Calculated properties

Zn₂BaSb₂ (space group P3̄m1, #164), (112̄0)-oriented surface, film thickness 9.1 Å by optB88-vdW → E_vac − E_CBM 2.6 eV
CdK₂SiTe₄, (100) surface slab, roughly 13 angstroms thick, using the ordered phase's crystallographic axes, outermost tellurium atoms replaced by sulfur by DFT (LDA) → E_vac − E_CBM 3.5 eV
PbCdSn2Te4 (space group C2/m), (010) surface, 11.1 Å film by HISS → E_vac − E_CBM 4.1 eV
B5PAs3Sb (space group R3m), (11-20) surface, 3.4 Å film by hybrid DFT (HSE06) → E_vac − E_CBM 3.9 eV